Task: estimate the RPBE result for surface V_Hf on HfSi(110) (FeB prototype, Hf/Si termination) (ideal truncation of the bulk crystal) (remark: the same calculation in r2SCAN missed its lab check on pure metals' adatoms; a lower path may exist; another, rearranged cut of this plane is lower; this ideal face wouldn't be stable in equilibrium).
Answer: migration barrier (across [001]) 4.04 eV

Task: estimate the GGA-PBEsol result for Au-Al divacancy in AuAl [P21/m] (cell with β = 92°) (remark: the same calculation in r2SCAN missed its lab check on diffusion in compounds; a lower path may exist).
Answer: migration barrier (across (100)) 0.92 eV, activation energy of diffusion, formation plus migration (across (100), stoichiometric crystal at 300 °C) 2.52 eV, migration barrier (along b) 0.36 eV, activation energy of diffusion, formation plus migration (along b, stoichiometric crystal at 300 °C) 1.97 eV, migration barrier (across (001)) 0.83 eV and activation energy of diffusion, formation plus migration (across (001), stoichiometric crystal at 300 °C) 2.44 eV

Q: What does HSE give for scandium-vacancy-assisted migration of scandium-site boron in bixbyite Sc2O3 (path: the lowest for long-range travel, charge -3) (remark: not checked against measurements)?
A: The migration barrier is 2.83 eV.

Q: What does r²SCAN give for sulfur interstitial migration in ZnGaInO4 [P2/m, No. 10] (with its cations ordered, path: the lowest for long-range travel along one line, charge +2) (remark: not checked against measurements)?
A: The migration barrier is 1.36 eV.

Task: estimate the HSE result for Ru migration by the interstitial mechanism in alpha-Al2O3 [R-3c] (path: the lowest for long-range travel within one plane, charge +1) (remark: not checked against measurements).
Answer: migration barrier 2.84 eV

Task: estimate the RPBE on r2SCAN geometries result for vacancy-assisted tungsten migration in Mo [Im-3m, No. 229] (substitutional on the Mo site, paired with V_Mo) (remark: not checked against measurements).
Answer: migration barrier (in all three dimensions) 1.44 eV, top of the highest hop in which the guest moves (above the lowest guest-vacancy pair) 1.44 eV and solute-vacancy binding energy (positive if they attract) 0.00 eV

Task: estimate the GGA-PBEsol result for an adsorbed Sc atom on Sc/Si-terminated ScSi(010) (CrB structure) (lowest-energy termination, no surface reconstruction) (remark: the same calculation in r2SCAN missed its lab check on pure metals' adatoms; uses lower magnetic states in which it wasn't relaxed).
Answer: migration barrier (along [001]) 0.28 eV, activation energy of diffusion, formation plus migration (along [001], stoichiometric crystal at 300 °C) 3.15 eV, migration barrier (across [001]) 0.59 eV and activation energy of diffusion, formation plus migration (across [001], stoichiometric crystal at 300 °C) 3.45 eV

Q: What does r²SCAN give for copper interstitial migration in TaC [Fm-3m, No. 225] (remark: not checked against measurements)?
A: The migration barrier (in all three dimensions) is 2.39 eV and the solution energy at the highest saddle (against bulk Cu) is 8.71 eV.

Q: What does optB86b-vdW on r2SCAN geometries give for vacancy-assisted silver migration in Cu [Fm-3m, No. 225] (substitutional on the Cu site, paired with V_Cu) (remark: not checked against measurements)?
A: The migration barrier (in all three dimensions) is 0.72 eV, the top of the highest hop in which the guest moves (above the lowest guest-vacancy pair) is 0.59 eV and the solute-vacancy binding energy (positive if they attract) is 0.13 eV.

Q: What does RPBE give for the Ir adatom on the Si-terminated IrSi(011) surface (MnP structure) (lowest-energy termination, no surface reconstruction) (remark: the same calculation in r2SCAN missed its lab check on pure metals' adatoms; the perfect crystal would probably distort at 0 K; a lower path may exist; the crystal distorts easily, so it may depend on the cell)?
A: The migration barrier (along [100]) is 1.60 eV.

Task: estimate the HSE06 on r2SCAN geometries result for molybdenum interstitial migration in Ti2N [P42/mnm, No. 136] (remark: not checked against measurements; a lower, disordered structure isn't counted; a hybrid on so coarse a k-mesh is unreliable in a metal).
Answer: migration barrier (along [001]) 0.51 eV

Task: estimate the RPBE result for diffusion of the interstitial O along the coincidence interface of Al3Sc(111) with Ta-terminated WC-type TaN(0001) (commensurate 1:4 interface supercell, rotated 0°, TaN strained -1.6%/-1.6%) (remark: the same calculation in r2SCAN missed its lab check; an idealized interface).
Answer: migration barrier (along [10-1]) 0.48 eV, migration barrier (along [-12-1]) 0.48 eV, migration barrier in the easiest direction minus the bulk's -0.04 eV and migration barrier in the easiest direction minus the bulk's, plus the segregation energy -0.15 eV